DFT results

| Formula | Functional | Energy change from the start [eV] |
|---|---|---|
| Si: silicon with 2 O and 1 S added, and 1 Si removed, in charge state +2, structure f2f748 | PBEsol | -1.30 |
| HfO2: polar orthorhombic HfO2 with 1 N, 1 Y and 1 H added, and 1 Hf and 1 O removed, in charge state −1, structure 8a64a1 | PBEsol | -0.73 |